When the (1$\bar{2}$1) surface plane of Pd$_{13}$Si$_{2}$ (P$\bar{1}$) is calculated with DFT (r2SCAN), the E$_{vac}$ − E$_{F}$ is 5.0 eV.